Within DFT (r2SCAN), ordered In0.4Ga0.6As0.8Sb0.2 in I-4m2, tetragonal is found to have a lattice constant a of 4.190 Å and a lattice constant c of 29.80 Å.

Rh5Cu2 in Immm, orthorhombic was studied in DFT (r2SCAN), where its lattice constant a equals 2.685 Å, its lattice constant b equals 3.726 Å, its lattice constant c equals 18.46 Å, its density equals 11.54 g/cm³, its mean distance to the nearest neighbour equals 2.626 Å and its mean distance from Rh to its 12 nearest neighbours equals 2.654 Å.

Within r2SCAN+D3(BJ), the Cu_{Te} defect in hexagonal GaTe (1 in 16) is found to have a lattice constant a of 4.045 Å, a lattice constant c of 16.83 Å, a mean distance from the doped site to its 3 nearest neighbours of 2.442 Å and a change in volume per atom of -2.209 %.

Within DFT (r2SCAN), a vanadium dopant on a Hf site in Hf2IrNi3Si4 in P-4m2, tetragonal (1 in 8) is found to have a lattice constant a of 3.724 Å, a lattice constant c of 9.876 Å, a mean distance from the doped site to its 16 nearest neighbours of 2.966 Å and a change in volume per atom of -0.405 %.